DFT results

Formula	Symmetry	System	Method	Remark	Result	observed
MgRbSb	P4/nmm, tetragonal	under an applied pressure of 1.5 GPa	DD-PBE0	-	calculated energy band gap 1.86 eV	-
NbLaSr2O6	R-3, rhombohedral	-	r²SCAN	-	lowest q = 0 optical phonon frequency ν_opt (minus sign if imaginary) 64.31 cm^-1; direction-averaged optical dielectric constant 4.280; isotropically averaged refractive index n(λ → ∞) 2.069; linear birefringence (e-ray index minus o-ray index) -0.018	-
tetragonal TiPbO3	P4mm, tetragonal	-	r²SCAN	-	a-axis lattice constant 3.842 angstrom; mass per unit volume 7.599 g/cc; mean nearest-neighbour distance 1.982 angstrom; largest O–ligand distance in the first coordination shell 1.976 angstrom	a = 3.902, c = 4.143 Å (tetragonal perovskite), density 7.96 g/cm³
Al2NiPt3Y2	P3m1, trigonal	-	PBEsol	-	V/N 17.7 A^3/atom	-
InCdPSe	R3m, rhombohedral	ε_[0001] = -1.5%, uniaxial	PBEsol	-	V/N 26.5 A^3/atom	-
Al2GaAs2Sb	I-4m2, tetragonal	ε_[100] = +0.75%, uniaxial	r²SCAN	-	lowest q = 0 optical phonon frequency ν_opt (minus sign if imaginary) 71.62 cm^-1; Tr(κL)/3 at room temperature 36.07 W/m·K; lattice thermal conductivity perpendicular to the c axis at room temperature 39.45 W/m·K; isotopically pure lattice thermal conductivity κ_pure at room temperature, averaged over x, y and z 36.83 W/m·K	-
V2GaAlO8	Cm, monoclinic	-	PBEsol	-	compression modulus 164 GPa	-
RuZn2Al6	P-62m	-	HSE06	-	calculated energy band gap 0.00 eV	-
Ag2SnCdCl6	R3	-	MACE-MPA-0 (machine-learned potential)	-	E_f -0.91 eV per atom	-
MgCaLi2Br6	R3, rhombohedral	-	PBEsol	-	me* 0.33 m0	-
Ti2CSi	Pmc2_1, orthorhombic	-	PET-MAD-S 1.6 (machine-learned potential)	without LO-TO splitting	ω_max(Γ) 530 cm^-1	-
TiRu2RhAl2	Cmmm	-	BEEF-vdW	-	V/N 14.0 A^3/atom	-